crystal  case  method  remark  result
Cu (111), bare  reaction [C4H10O3P]* + Ru(dmbd)(CO)3 → [C4H10O3P]Ru(dmbd)(CO)2* + CO (Ru(dmbd)(CO)3 = tricarbonyl(2,3-dimethylbutadiene)ruthenium) at a full inhibitor layer of butylphosphonic acid (bound by BuPO3H2 → PC4H10O3* + ½ H2; 5.4 per nm²), less one molecule per cell,, 1.48 nm² surface unit cell  rev-vdW-DF2//r2SCAN+rVV10  not checked against measurements; from a constrained structure, not a true saddle; the reference layer relaxed to a lower form  TS energy relative to separated reactants 3.20 eV; barrier height measured from the adsorbed state 3.58 eV
HF2⁻-induced Si–N scission of Si(OSiH3)3-NHSiH3 (SiON cluster model) in water  3 extra explicit H2O, [etchant] = 1 M, associative pathway  ωB97M-V/SMD//B3LYP-D4  this method missed its lab check  ΔG(separated reactants → product complex) at 25 °C -25.1 kJ mol⁻¹